r2SCAN gives a Zn atom (bonded to 4 O; 2.82 Å from the defect) at an O vacancy (charge +2; the missing O was bonded to 2 Ga and 1 Zn; nearest metals Ga at 1.9 Å, Ga at 2.0 Å, Zn at 2.7 Å, Zn at 2.8 Å and Zn at 3.2 Å) in amorphous InGaZnO4 generated with a cooling rate of 3 K/ps (remark: not checked against measurements; a learned potential made the glass; without the cell's charged background, about 0.2 eV higher per unit of positive charge; with the core hole its sign may differ) an initial-state Zn 1s core-level shift (CLS) from the mean Zn binding energy in the defect-free film of 0.50 eV and an initial-state chemical shift of the Zn 1s XPS binding energy from the same atom's defect-free value of 0.12 eV. r2SCAN predicts that a Zn atom (neighbours O at 1.94, 1.96, 1.98 and 2.06 Å; nearest metal Zn at 2.92 Å; 2.43 Å from the defect) at interstitial H (charge +1; as a hydroxyl; nearest metals Zn at 2.4 Å, Zn at 2.5 Å, In at 2.5 Å, Zn at 2.5 Å and Ga at 2.6 Å) in amorphous In-Ga-Zn oxide (In:Ga:Zn = 5:1:6) (remark: not checked against measurements; a learned potential made the glass; without the cell's charged background, about 0.2 eV higher per unit of positive charge; with the core hole its sign may differ) has an initial-state Zn 1s core-level shift (CLS) from the mean Zn binding energy in the defect-free film of 0.32 eV and an initial-state chemical shift of the Zn 1s XPS binding energy from the same atom's defect-free value of 0.41 eV. r2SCAN gives a Zn atom (with a share of the trapped electrons; neighbours O at 1.98, 2.06 and 2.07 Å; nearest metal Zn at 2.61 Å; 1.7 Å from the defect) at an O vacancy (charge 0; the missing O was bonded to 1 In and 3 Zn; nearest metals Zn at 1.7 Å, Zn at 1.8 Å, In at 2.0 Å, Zn at 2.4 Å and In at 3.3 Å) in amorphous In-Zn oxide (In:Zn = 1:3) (remark: not checked against measurements; a learned potential made the glass; with the core hole its sign may differ) an initial-state Zn 1s core-level shift (CLS) from the mean Zn binding energy in the defect-free film of 0.89 eV and an initial-state chemical shift of the Zn 1s XPS binding energy from the same atom's defect-free value of 0.81 eV. r2SCAN gives a Zn atom (bonded to 4 O; 3.03 Å from the defect) (the higher in shift of 2 such) at interstitial H (charge -1; as H on metal; nearest metals Ga at 1.6 Å, Zn at 2.6 Å, Zn at 2.9 Å, Zn at 3.0 Å and Zn at 3.0 Å) in a-In–Ga–Zn–O with cation ratio In:Ga:Zn = 1:1:4 (remark: not checked against measurements; a learned potential made the glass; usually not the lowest form at this charge; without the cell's charged background, about 0.2 eV higher per unit of positive charge; with the core hole its sign may differ) an initial-state Zn 1s core-level shift (CLS) from the mean Zn binding energy in the defect-free film of -0.05 eV and an initial-state chemical shift of the Zn 1s XPS binding energy from the same atom's defect-free value of 0.09 eV. r2SCAN gives a Zn atom (bonded to 4 O; 3.53 Å from the defect) at interstitial H (charge +1; as a hydroxyl; nearest metals Zn at 2.4 Å, In at 2.6 Å, Zn at 2.6 Å, Ga at 2.7 Å and In at 2.8 Å) in amorphous In-Ga-Zn oxide (In:Ga:Zn = 2:1:1) (remark: not checked against measurements; a learned potential made the glass; includes a lasting rearrangement of the glass; without the cell's charged background, about 0.2 eV higher per unit of positive charge; with the core hole its sign may differ) an initial-state Zn 1s core-level shift (CLS) from the mean Zn binding energy in the defect-free film of 0.37 eV and an initial-state chemical shift of the Zn 1s XPS binding energy from the same atom's defect-free value of -0.02 eV. r2SCAN gives a Zn atom (bonded to 4 O and 1 H; to 4 O without the defect; 1.82 Å from the defect) at interstitial H (charge -1; as H on metal; nearest metals In at 1.8 Å, Zn at 1.8 Å, Ga at 2.8 Å, In at 2.9 Å and Zn at 3.0 Å) in a-In–Ga–Zn–O with cation ratio In:Ga:Zn = 4:2:3 (remark: not checked against measurements; a learned potential made the glass; usually not the lowest form at this charge; without the cell's charged background, about 0.2 eV higher per unit of positive charge; with the core hole its sign may differ) an initial-state Zn 1s core-level shift (CLS) from the mean Zn binding energy in the defect-free film of 0.30 eV and an initial-state chemical shift of the Zn 1s XPS binding energy from the same atom's defect-free value of 0.16 eV. r2SCAN predicts that a Zn atom (with a share of the trapped electrons; neighbours O at 1.95, 1.97 and 2.16 Å; nearest metal Zn at 2.55 Å; 1.59 Å from the defect) at an O vacancy (charge 0; the missing O was bonded to 4 Zn; nearest metals Zn at 1.6 Å, Zn at 1.7 Å, Zn at 1.7 Å, Zn at 1.9 Å and Zn at 3.7 Å) in amorphous Ga-Zn oxide (Ga:Zn = 1:5) (remark: not checked against measurements; a learned potential made the glass; with the core hole its sign may differ) has an initial-state Zn 1s core-level shift (CLS) from the mean Zn binding energy in the defect-free film of 1.16 eV and an initial-state chemical shift of the Zn 1s XPS binding energy from the same atom's defect-free value of 1.34 eV. r2SCAN gives a Zn atom (bonded to 4 O; 3.23 Å from the defect) at an O vacancy holding one H (charge +1; as H on metal; the missing O was bonded to 1 In and 2 Ga; nearest metals Ga at 2.1 Å, Ga at 2.4 Å, In at 2.7 Å, Zn at 3.2 Å and Zn at 3.2 Å) in a-In–Ga–Zn–O with cation ratio In:Ga:Zn = 2:1:2 (remark: not checked against measurements; a learned potential made the glass; without the cell's charged background, about 0.2 eV higher per unit of positive charge; with the core hole its sign may differ) an initial-state Zn 1s core-level shift (CLS) from the mean Zn binding energy in the defect-free film of -0.02 eV and an initial-state chemical shift of the Zn 1s XPS binding energy from the same atom's defect-free value of 0.43 eV. r2SCAN predicts that a Zn atom (bonded to 4 O; to 5 O without the defect; 3.99 Å from the defect) at an O vacancy holding one H (charge -1; as H on metal; the missing O was bonded to 2 In and 2 Zn; nearest metals Zn at 1.6 Å, In at 1.9 Å, Zn at 2.3 Å, In at 2.8 Å and Zn at 3.5 Å) in a-In–Ga–Zn–O with cation ratio In:Ga:Zn = 1:1:2 (remark: not checked against measurements; a learned potential made the glass; metals trap two of the electrons, and in HSE06 such forms are almost never as stable as charge +1; without the cell's charged background, about 0.2 eV higher per unit of positive charge; with the core hole its sign may differ) has an initial-state Zn 1s core-level shift (CLS) from the mean Zn binding energy in the defect-free film of 0.17 eV and an initial-state chemical shift of the Zn 1s XPS binding energy from the same atom's defect-free value of 0.18 eV. r2SCAN predicts that a Zn atom (with a share of the trapped electrons; neighbours O at 1.95, 2.03 and 2.06 Å; nearest metal Ga at 2.42 Å; 1.85 Å from the defect) at an O vacancy (charge 0; the missing O was bonded to 1 In, 1 Ga and 2 Zn; nearest metals Ga at 1.8 Å, Zn at 1.9 Å, Zn at 2.4 Å, In at 2.5 Å and In at 3.4 Å) in a-In–Ga–Zn–O with cation ratio In:Ga:Zn = 3:1:2 (remark: not checked against measurements; a learned potential made the glass; with the core hole its sign may differ) has an initial-state Zn 1s core-level shift (CLS) from the mean Zn binding energy in the defect-free film of 0.76 eV and an initial-state chemical shift of the Zn 1s XPS binding energy from the same atom's defect-free value of 0.40 eV. r2SCAN predicts that a Zn atom (bonded to 4 O; 2.66 Å from the defect) at interstitial H (charge -1; as a hydroxyl; nearest metals In at 2.6 Å, Zn at 2.7 Å, In at 2.7 Å, In at 2.7 Å and Zn at 2.8 Å) in amorphous In-Zn oxide (In:Zn = 2:1) (remark: not checked against measurements; a learned potential made the glass; it may ionize in a larger cell; metals trap two of the electrons, and in HSE06 such forms are almost never as stable as charge +1; without the cell's charged background, about 0.2 eV higher per unit of positive charge; with the core hole its sign may differ) has an initial-state Zn 1s core-level shift (CLS) from the mean Zn binding energy in the defect-free film of -0.01 eV and an initial-state chemical shift of the Zn 1s XPS binding energy from the same atom's defect-free value of 0.07 eV. r2SCAN predicts that a Zn atom (bonded to 4 O; 2.96 Å from the defect) at an O vacancy (charge +2; the missing O was bonded to 1 Ga and 3 Zn; nearest metals Zn at 1.9 Å, Zn at 2.4 Å, Ga at 2.8 Å, Zn at 3.0 Å and Zn at 3.1 Å) in amorphous In-Ga-Zn oxide (In:Ga:Zn = 1:3:6) (remark: not checked against measurements; a learned potential made the glass; without the cell's charged background, about 0.2 eV higher per unit of positive charge; with the core hole its sign may differ) has an initial-state Zn 1s core-level shift (CLS) from the mean Zn binding energy in the defect-free film of 0.37 eV and an initial-state chemical shift of the Zn 1s XPS binding energy from the same atom's defect-free value of 0.46 eV.